First-principles data

thermal ALD of NiSi2 on Si-terminated NiSi2(111) from NiCp(NO), then Si2Cl6, then H2, doses: 10 Pa for 2 s then 100 Pa for 10 s then 100 Pa for 10 s, with 5 s purges; a mean-field microkinetic model on r2SCAN+rVV10//rev-vdW-DF2 (worse than guessing on published processes) (remark: this model missed its lab check; growth from the precursor alone may be false; the model has no sink for the precursor's carbon, so any that stays limits growth; some by-products' volatility is assumed; saturation is unsure, as dense layers rebuild the surface; no growth of NiSi2, with solid Si3N4 favoured; that may be false, as this functional puts deposition too far uphill; not yet steady); net Ni growth per cycle (200 °C) 0.033 atoms/nm²; net Si growth per cycle (200 °C) 0.0074 atoms/nm²
thermal ALD of NiSi on Ni/Si-terminated NiSi(111) from Ni(CH2CHCH2)2, then Si2H6, doses: 10 Pa for 2 s then 100 Pa for 10 s, with 5 s purges; a mean-field microkinetic model on rev-vdW-DF2 (worse than guessing on published processes) (remark: this model missed its lab check; growth from the precursor alone may be false; the model has no sink for the precursor's carbon, so any that stays limits growth; no growth of NiSi, with solid C favoured; that may be false, as this functional puts deposition too far uphill; not yet steady); net Ni growth per cycle (100 °C) 0.00 atoms/nm²; net Si growth per cycle (100 °C) 0.032 atoms/nm²; net Ni growth per cycle (200 °C) 0.044 atoms/nm²; net Si growth per cycle (200 °C) 0.052 atoms/nm²